Computed values

Fe4Al3 in I4/mmm / MEAM (force field) (remark: without LO-TO splitting) / maximum zone-center phonon frequency (no LO-TO splitting) 358 1/cm
MgY2N in P63/mmc, Y_Mg^{×}, calculated in a cell of 32 atoms / r2SCAN meta-GGA / average outward relaxation of the first-neighbor shell around the defect 0.007 Å / largest host-atom relaxation distance 0.043 Å
L12 Fe3Ga in Pm-3m, Sc substituting for Ga, 1 in 8 / DFT (PBEsol) / lattice parameter along the a axis 3.616 Å / average distance from the dopant site to its 12 nearest neighbors 2.620 Å / ΔV_atom/V_atom 1.512 %
Pd8AuIn2(100) slab in C2/m, 13.4 Å thick film / HISS / vacuum work function 4.40 eV